Simulation summary

chalcopyrite MgSnAs2 in I-42d; HSE06; calculated direct band gap: 1.29 eV; calculated band gap in the presence of spin-orbit coupling: 1.21 eV; calculated direct band gap with SOC: 1.21 eV